DFT results

Compound & Symmetry & Case & Theory & Remark & Result \\
\hline
rhombohedral AlLaO3 & R-3c & Bi substitutional on La & r2SCAN & this charge state isn't settled & net atomic charge of Bi from Bader analysis, defect charge state -2 0.94 e \\
clean GaSb(110) surface & - & neutral Bi atom on Sb's site, 1.58 nm² cell & r²SCAN+rVV10 & - & top-layer Bi Bader charge -0.17 e; Bader charge of Bi in the second atomic layer -0.29 e; third-layer Bi Bader charge -0.29 e; Bader charge of Bi in layer 4 -0.29 e; Bader charge of Bi in the fifth subsurface layer -0.29 e \\